[PBE0-D3(BJ)//ωB97X-D3(BJ)] gas-phase ion-pair formation e⁻ + GeCp(OH) → GeCp⁺ + OH⁻ + e⁻ (remark: not checked against measurements): E_th (thermochemical, 0 K) = 7.68 eV
[r²SCAN+rVV10//rev-vdW-DF2] the reaction Al(CH3)* → Al* + CH3* on Al/Rh-terminated RhAl(110) (remark: the same calculation in rev-vdW-DF2 missed its lab check): activation energy from the adsorbed reactant = 1.58 eV
[LAK on r²SCAN geometries] In-Ga-Zn oxide (amorphous, 1:2:1 metal atomic ratio), O atom (bonded to 2 In and 1 Zn; 2.55 Å from the defect) at interstitial H (charge -1; as a hydroxyl; nearest metals Zn at 2.5 Å, Zn at 2.5 Å, Zn at 2.5 Å, Ga at 3.2 Å and Ga at 3.2 Å) (remark: such values missed their lab check; a learned potential made the glass; metals trap two of the electrons, and in HSE06 such forms are almost never as stable as charge +1; includes a lasting rearrangement of the glass): ¹⁷O quadrupole coupling C_Q (eQV_zz/h) = 5.22 MHz
[DFT-HSE06] zinc-blende SiGe (space group F-43m), P on Ge's site next to a vacancy of Si, an ordered alloy, charge -2, spin 1/2, about Cs symmetry, nucleus: Si with 4 Ge at 2.41 to 2.47 Å, 2.47 Å from the atom with the most spin, mean of 2 alike (remark: the isotropic part lacks core polarization): weakest principal silicon-29 hyperfine coupling = -51.8 MHz, middle principal silicon-29 HFC value by magnitude = -54.0 MHz, largest-magnitude principal value of the ²⁹Si hyperfine tensor = -75.1 MHz
[vdW-DF2] adsorbed SiH₃Cl on clean Pnma NiSi(010), with b the shortest cell edge, coverage 0.89 per nm², reacted: split into SiH3 (on Ni and Si) and Cl (on Si), 1 Si-Cl bond opened (remark: not checked against measurements; the thin slab distorts; the surface is metastable, as it has a lower form; other products may be lower): adsorption energy of the reacted state relative to the gas-phase molecule (negative if exothermic) = -0.62 eV
[DFT-HSE06] interstitial H near the interface of SiO₂ on Si₀.₇₅Ge₀.₂₅(110) strained to Si, on the a-SiO₂ side, 5.2 Å from interface 2, bonds: 1 O at charge +1, 1 Si at charge -1 (remark: one site in one model; one charge is only metastable; its depth differs with its charge; this method missed its lab check; includes rebonding): 1D configuration coordinate offset ΔQ, charge states +1/-1 = 5.6 amu^½ Å
[r²SCAN+rVV10] one Ca atom on free-standing pristine monolayer 1H-MoTe2, at the transition state for passing through: out-of-plane distance from the center plane of the sheet = 1.31 Å, Bader charge on the Ca atom = 1.30 e, local magnetic moment on the Ca atom from Hirshfeld partitioning = 0.07 μB, total magnetization = 0 μB, shortest Ca–Te interatomic distance = 2.69 Å, shortest Ca–Mo interatomic distance = 2.98 Å
[binary-encounter-Bethe (BEB) theory on Hartree-Fock orbitals with an ωB97M-V threshold] gaseous MnCl(CO)3, name: tricarbonylchloromanganese (remark: not checked against measurements; its ionization threshold is unsure; Hartree-Fock's electronic state may differ from DFT's): peak electron-impact total ionization cross section (TICS) = 13.0 Å², E(σ_max) for electron-impact ionization = 98 eV